First-principles data

Zn₀.₆₇Mg₀.₃₃O:La with compensating cation vacancies, layered hexagonal with the layers fixed flat, cation-site fractions 8.33% La and 4.17% vacant, cell and ions relaxed to zero stress, single Zn₂₆Mg₁₆La₄O₄₈ SQS cell
functional: GGA-PBEsol
remark: not checked against measurements
lattice constant a: 3.518 Å
lattice constant c: 4.400 Å

(101) face of α-cristobalite (SiO₂) bearing 4.9 single silanols (≡Si–OH) per square nanometre, reaction In-O-H* + Ti(OMe)4 → In-O-Ti(OMe)3* + MeOH (next cycle's ligand exchange; following O-H* + InMe3 → O-InMe2* + CH4 and then O-InMe2* + H2O → O-InMe(OH)* + CH4 and then O-InMe(OH)* + H2O → O-In(OH)2* + CH4; the grafted In is bonded to one O and one OH of the surface), computational cell spanning 1.63 nm^2
functional: rev-vdW-DF2//r2SCAN+rVV10
remark: not checked against measurements; the starting surface has a lower form
adsorption energy before reaction (negative if bound): -1.81 eV
reaction energy (from the separated reactants to the separated products): -0.35 eV
reaction energy (from the separated reactants to the separated products, at the best site found): -0.85 eV
reaction energy (from the separated reactants to the adsorbed products, before desorption): -1.42 eV
desorption energy of the gaseous product: 1.06 eV

amorphous indium-gallium oxide (3:1 In:Ga), Ga atom (bonded to 4 O; 3.52 Å from the defect) at an O vacancy holding two H (charge +2; as one H on metal and a hydroxyl; the missing O was bonded to 2 In and 2 Ga; nearest metals Ga at 1.8 Å, In at 2.4 Å, Ga at 2.4 Å, In at 2.4 Å and Ga at 3.4 Å)
functional: r²SCAN
remark: not checked against measurements; a learned potential made the glass; without the cell's charged background, about 0.2 eV higher per unit of positive charge; with the core hole its sign may differ
initial-state Ga 1s binding-energy shift (relative to its element's mean in the defect-free film): 0.20 eV
initial-state Ga 1s binding-energy shift (relative to the same atom without the defect): 0.27 eV

Si on S's site in free-standing monolayer 1T-ZrS2
functional: HSE
remark: such sites, shapes and spins missed their lab check
Bader charge of the Si atom (charge -2): -1.06 e

p(2×2) buckled-dimer reconstruction of clean Si(100), band of the Hf-Cl stretch of Cl bonded to Hf (mixed with the motion of the slab's own bonds; the lower in wavenumber of 2 such; 2 modes per cell) at the reacting site before the step HfCl3* → HfCl2* + Cl* (earlier: HfCl4 dissociates at its bond to Cl), slab model with a cell area of 1.2 nm²
functional: GGA-PBEsol
mean length of the stretching bonds: 2.355 Å

amorphous indium-zinc oxide (1:1 In:Zn), Zn atom (bonded to 4 O; 3.99 Å from the defect) at interstitial H (charge -1; as a hydroxyl; nearest metals Zn at 2.5 Å, Zn at 2.5 Å, In at 2.6 Å, In at 2.9 Å and In at 3.1 Å)
functional: r²SCAN
remark: not checked against measurements; a learned potential made the glass; it may ionize in a larger cell; metals trap two of the electrons, and in HSE06 such forms are almost never as stable as charge +1; includes a lasting rearrangement of the glass; without the cell's charged background, about 0.2 eV higher per unit of positive charge; with the core hole its sign may differ
initial-state Zn 1s binding-energy shift (relative to its element's mean in the defect-free film): 0.10 eV
initial-state Zn 1s binding-energy shift (relative to the same atom without the defect): -0.24 eV

hexagonal La₂O₃, point defect Co_La, charge +2, spin 3, about Cs symmetry, nucleus: O with 1 Co at 1.84 Å and 3 La at 2.40 Å, 1.84 Å from the atom with the most spin
functional: PBEsol on HSE06 geometries
remark: a lower, rearranged state exists; not a gapped ground state in this method
isotropic ¹⁷O hyperfine coupling a: -9.23 MHz
axial ¹⁷O hyperfine coupling b (A∥ = a + 2b): -3.20 MHz
quadrupole coupling eQVzz/h of ¹⁷O: -2.91 MHz
net spin on the atom (in its Voronoi cell): 0.348 electrons

H_i in a-In-Si-Zn-O (In:Si:Zn = 3:1:2), 145-atom model no. 6
functional: DD-PBE0 + transition-state theory with r2SCAN prefactors
remark: a learned potential made the glass; the activation energy is too high, to judge by measurements on In-Ga-Zn oxides
log10 of the defect's diffusivity in cm²/s (charge +1, at 100 °C): -16.5
log10 of the defect's diffusivity in cm²/s (charge +1, at 200 °C): -13.4
log10 of the defect's diffusivity in cm²/s (charge +1, at 300 °C): -11.4
log10 of the defect's diffusivity in cm²/s (charge +1, at 400 °C): -10.1

pristine tantalum (110) substrate, surface Ta atom (bonded to 10 Ta, and to Al of the adsorbate; level with the adsorbate-free surface's top heavy atom) beside the adsorbed product of the step AlCl3 → AlCl2* + Cl*, surface coverage 0.81 nm⁻²
functional: r2SCAN+rVV10
remark: the product may have lower forms
shortest bond length Ta-Ta: 2.75 Å
longest bond length Ta-Ta: 3.30 Å
bond length Ta-Al (to the adsorbate): 2.70 Å

solid Cr(C4H6)(CO)4 (C4H6 has SMILES C=CC=C), molecular crystal, space group P-1, 2 formula units per primitive cell
functional: r2SCAN+rVV10//rev-vdW-DF2
remark: the same calculation in rev-vdW-DF2 missed its lab check on differences between like compounds
static sublimation energy (no vibrations): 92.9 kJ/mol
sublimation enthalpy at 298 K: 87.3 kJ/mol

4H-SiC in P63mc, Be on Si's site next to P on C's site, 4H polytype, charge +1, on the Si site with 4 C at 1.89 to 1.90 Å and the C site with 4 Si at 1.89 Å
functional: r²SCAN
remark: the ground state's spin is unsure
Bader charge of C (mean over 2 atoms 2.2 Å from the defect's centre, the lower in value of 2 sorts there): -2.63 e
Bader charge of C (one atom 2.2 Å from the defect's centre, the higher in value of 2 sorts there): -2.53 e
Bader charge of Si (mean over 3 atoms 2.8 Å from the defect's centre): 2.65 e
Bader charge of Si (one atom 3.0 Å from the defect's centre): 2.72 e
Bader charge of Si (mean over 2 atoms 3.1 Å from the defect's centre): 2.74 e
Bader charge of C (mean over 2 atoms 3.4 Å from the defect's centre): -2.72 e

rhombohedral Sb2Te3 in R-3m, Nb on Sb's site
functional: r2SCAN+rVV10 with HSE06 band edges
remark: a charge may not be stable; a further charge may be stable; this method missed its lab check
highest stable charge: 2 e

aminated m-HfO₂(001) carrying 3.8 μ2-NH₂ and 3.8 μ2-OH per nm², band of the bend of NH bonded to three Hf (the higher in wavenumber of 2 such; one mode per cell) at the reacting site after the step N-H* + HfCl4 → N-HfCl3* + HCl, slab model with a cell area of 1.1 nm²
functional: GGA-PBEsol
remark: not checked against measurements; the product may have lower forms
infrared intensity (per cell, field normal to the surface): 53 km/mol

amorphous indium-gallium oxide (2:1 In:Ga), O atom (bonded to 2 In and 2 Ga; 2.57 Å from the defect) at an O vacancy holding two H (charge 0; as two H on metals; the missing O was bonded to 4 In; nearest metals In at 2.2 Å, In at 2.2 Å, In at 2.3 Å, In at 2.4 Å and Ga at 3.7 Å)
functional: LAK on r2SCAN geometries
remark: such values missed their lab check; a learned potential made the glass
quadrupole coupling C_Q of ¹⁷O: 3.19 MHz

gaseous SiF2(NEtMe), name: (ethylmethylamido)difluorosilicon
functional: G0W0@ωB97X-D3(BJ)//ωB97X-D3(BJ)
remark: not checked against measurements
binding energy of occupied level 13 (counted from the highest, with levels of like energy grouped): 16.4 eV
binding energy of occupied level 14 (counted from the highest, with levels of like energy grouped): 16.5 eV
binding energy of occupied level 15 (counted from the highest, with levels of like energy grouped): 17.1 eV
binding energy of occupied level 16 (counted from the highest, with levels of like energy grouped): 17.4 eV
binding energy of occupied level 17 (counted from the highest, with levels of like energy grouped): 17.4 eV
binding energy of occupied level 18 (counted from the highest, with levels of like energy grouped): 18.8 eV

bilayer of GaSe-type GaInSe2 (Se-In-Ga-Se from the bottom) on SnSe2 midway between AbC AbbA and AbC BccB stacking, stacking notation starts at the bottom, capitals mark anions, common in-plane lattice imposed on the layers
functional: HSE06-D3(BJ) on r2SCAN+rVV10 geometries
remark: not checked against measurements; sensitive to the layer spacing, which this method didn't relax
energy relative to AbC AbbA stacking: 28.87 meV per unit cell

initially bare NbN(100), after replacing 7.7 N per nm² by 3 F each, removal of one surface atom as Nb(g), 0.78 nm² cell
functional: r2SCAN+rVV10
remark: not checked against measurements; a rebuilt layer, which a real surface needn't reach; an upper bound; its electronic state is in doubt; r2SCAN+rVV10's magnetism here may be an artefact; the slab may be too thin
removal energy (at the easiest site found, with any ligands taken from the surface): 9.37 eV

wurtzite AlN in P6₃mc, V_N–Be_Al center, μ_tot(q = +1) = 1 μB, μ_tot(q = 0) = 0 μB
functional: r²SCAN
remark: from an extrapolated curve; such barriers missed their lab check, and real ones can be far lower
classical capture barrier from the configuration-coordinate curves (hole capture at charge 0): 0.01 eV

intermediate II of the aqueous-phase acid hydrolysis of Si–N in Si(NH₂)₂(OH)–NHSiH₃ (silicon nitride cluster) with H₃O⁺, 1 further explicit water, etchant at 1 mol/L, associative path; at this point: adduct
functional: B3LYP-D4/C-PCM
Si-N distance (bond to the leaving group): 1.728 Å

beta-Ga₂O₃ in C2/m, Zn_Ga–Fe_Ga center, charge -1, spin 5/2, on the Ga site with 4 O at a mean 1.84 Å and the Ga site with 6 O at a mean 2.00 Å, about C1 symmetry, nucleus: O with 1 Fe at 1.88 Å, 1 Ga at 1.89 Å and 1 Zn at 1.93 Å, 1.88 Å from the atom with the most spin
functional: HSE
principal ¹⁷O hyperfine value (smallest in size): -9.08 MHz
principal ¹⁷O hyperfine value (middle in size): -13.3 MHz
principal ¹⁷O hyperfine value (largest in size): -18.8 MHz
core-polarization part of the isotropic ¹⁷O hyperfine coupling: 5.50 MHz

periclase (MgO), point defect Nb_Mg, μ_tot(q = +1) = 2 μB, μ_tot(q = 0) = 3 μB
functional: HSE
remark: the carrier changes its orbital on the way; from an extrapolated curve; such barriers missed their lab check, and real ones can be far lower
classical capture barrier from the configuration-coordinate curves (hole capture at charge 0): 2.33 eV

Al(C2H5)2(dmap) adsorbed on Al/Cu-terminated θ-CuAl2(101), dmap: 1-dimethylamino-2-propoxide
functional: detailed balance with unit sticking on optB88-vdW//rev-vdW-DF2
remark: the same calculation in rev-vdW-DF2 missed its lab check on binding energies
log10 of the desorption rate constant in s⁻¹ (200 °C): 0.7
log10 of the desorption rate constant in s⁻¹ (300 °C): 3.8
log10 of the desorption rate constant in s⁻¹ (400 °C): 5.9

splitting of Zr(CH₃O)(CH₃)* into Zr(CH₃O)* and CH₃* on the silicon-terminated (021) face of ZrSi₂ (c the shortest axis, b the longest)
functional: RPBE//rev-vdW-DF2
remark: this method puts whole depositions too far uphill
reaction energy (each species adsorbed separately): -0.85 eV

wurtzite GaN, O_N–Mn_Ga center, charge 0, spin 5/2, about Cs symmetry, nucleus: Ga with 4 N at 1.90 to 1.96 Å, 3.19 Å from the atom with the most spin, mean of 2 alike
functional: HSE
quadrupole coupling eQVzz/h of ⁶⁹Ga: -11.4 MHz
field-gradient asymmetry η: 0.59
net spin on the atom (in its Voronoi cell): 0.010 electrons
net s spin on the atom (in its PAW sphere): 0.002 electrons
net p spin on the atom (in its PAW sphere): 0.003 electrons
net d spin on the atom (in its PAW sphere): 0.003 electrons

BPSG with an atomic ratio B:P:Si = 3:2:14 (modeled as Si₂₈B₆P₄O₇₅), reaction P=O + H2 → P(H)-OH of one molecule with one P=O bond, at one 1.46 Å bond picked for a low transition state, with the attacked P bonded to O at 1.46, O at 1.55, O at 1.57 and O at 1.57 Å, and the double bond's O to 1 P, in the product
functional: r2SCAN+rVV10
remark: the glass is a bond-switching model
Bader charge of the attacked P: 3.53 e
Bader charge of the double bond's O: -1.38 e
Bader charge of the molecule's attacking H: -0.49 e
Bader charge of the transferred H: 0.62 e

6-layer stack of BN in Ab Bc Ca Ab Ca Ab stacking, sites labeled bottom to top, uppercase for anions and lowercase for cations
functional: HSE06-D3(BJ) on r2SCAN+rVV10 geometries
remark: not checked against measurements
electrostatic potential step (vacuum above minus below): 345.6 mV
out-of-plane 2D polarization (positive upward): 3.06 pC/m

gaseous HfClBr2, name: dibromochlorohafnium
functional: G0W0@ωB97X-D3(BJ)//ωB97X-D3(BJ)
remark: not checked against measurements
binding energy of occupied level 7 (counted from the highest, with levels of like energy grouped): 13.7 eV
binding energy of occupied level 8 (counted from the highest, with levels of like energy grouped): 23.9 eV
binding energy of occupied level 9 (counted from the highest, with levels of like energy grouped): 24.9 eV

single S atom adsorbed on Zr(0001)
functional: RPBE
remark: the same calculation in r2SCAN+rVV10 missed its lab check on barriers; the program warned about an electronic state; the slab's magnetism may be an artefact
hopping diffusion barrier in the easiest direction: 0.170 eV

(2×1)-reconstructed Si₀.₅Ge₀.₅(100) surface with each dimer atom terminated by one fluorine atom, etch step (*Ge)(*Si)GeF2 + HF(g) → (*Ge)GeF3 + *SiH (HF breaking the Ge-Si back bond; once the site has reacted with 1 F2), at the Ge initially bonded to F at 1.72 and 1.78 Å, Si at 2.40 Å and Ge at 2.43 Å, breaking its 2.40 Å bond, 1.22 nm² cell
functional: r2SCAN+rVV10
remark: one random arrangement of the alloy
Ge-F distance at the transition state (a bond that the reaction forms): 1.91 Å
Si-H distance at the transition state (a bond that the reaction forms): 1.81 Å
F-H distance at the transition state (a bond that the reaction breaks): 1.16 Å
Ge-Si distance at the transition state (a bond that the reaction breaks): 2.98 Å
lower bound on the transition state's imaginary frequency: 801 cm-1

amorphous gallium-zinc oxide (1:2 Ga:Zn), Zn atom (with a share of the trapped electrons; neighbours O at 2.02, 2.07 and 2.17 Å; nearest metal Zn at 2.40 Å; 3.74 Å from the defect) at interstitial H (charge -1; as a hydroxyl; nearest metals Ga at 2.4 Å, Ga at 2.5 Å, Zn at 2.8 Å, Ga at 2.8 Å and Zn at 3.3 Å)
functional: r²SCAN
remark: such values missed their lab check; a learned potential made the glass; it may ionize in a larger cell; metals trap two of the electrons, and in HSE06 such forms are almost never as stable as charge +1; includes a lasting rearrangement of the glass; the sign means little, as η is near 1
quadrupole coupling C_Q of ⁶⁷Zn: 16.8 MHz
field-gradient asymmetry η: 0.89

(1̄11)-oriented monoclinic ZrO₂ after surface hydroxylation (4.5 × 10¹⁴ OH/cm² in bridging sites), surface Zr atom (bonded to 6 O, and to N of the adsorbate; 1.5 Å below the adsorbate-free surface's top heavy atom; one of 2 alike) beside intact adsorbed HfCp(NMe2)3, surface coverage 0.75 nm⁻²
functional: r2SCAN ΔSCF on r2SCAN+rVV10 geometries
remark: its lab check passed, but had no case like this; partly dissociated, with a bond stretched by over 18%; its calibration, in a metal, may not carry over; at best metastable, as a reacted form is lower; a bond of the surface opens; less sure, as electrons probably drifted into a level that the hole pulls down; less sure for a transition metal in a compound
core-level Zr 3d5/2 binding energy (from the vacuum level of the adsorbate-free surface, calibrated to one measured line): 186.06 eV

amorphous gallium-zinc oxide (1:1 Ga:Zn), O atom (bonded to 1 Ga and 2 Zn; 4.00 Å from the defect) at interstitial H (charge -1; as a hydroxyl; nearest metals Zn at 2.4 Å, Zn at 2.4 Å, Zn at 2.5 Å, Zn at 2.6 Å and Ga at 2.7 Å)
functional: LAK on r2SCAN geometries
remark: such values missed their lab check; a learned potential made the glass; metals trap two of the electrons; includes a lasting rearrangement of the glass
quadrupole coupling C_Q of ¹⁷O: 4.44 MHz